tetragonal Tl3CuSb2Te2 (space group P-4m2, tetragonal) / r²SCAN+SOC (remark: doubtful: it includes the strain energy of another functional's geometry) / formation enthalpy -0.04 eV/atom
tetragonal AgPtNaGe2 (space group I-4m2, tetragonal) / HSE06 / formation enthalpy -0.21 eV/atom